Simulation summary

compound & space group & functional & result \\
\hline
MgMo₃S₄ & P1̄, no. 2 & HSE06 with independent particles, at long wavelengths & long-wave birefringence by independent particles on HSE06's bands 0.168; long-wave refractive index by independent particles on HSE06's bands 3.41 \\
Rb3CuO2 & P41212 & HSE06 & calculated band gap 2.92 eV \\